adsorbate-free GaN(10$\bar{1}$0), reaction CBr4(g) → CBr3* + Br* (dissociative adsorption; CBr3 goes to the Ga atom and Br to the N atom) at two bonded surface atoms (bare Ga and bare N), cell cross-section 1.32 nm² parallel to the surface
functional: r²SCAN+rVV10
interatomic distance of the newly created C-Ga bond in the reaction product: 2.04 Å
interatomic distance of the newly created Br-N bond in the reaction product: 1.95 Å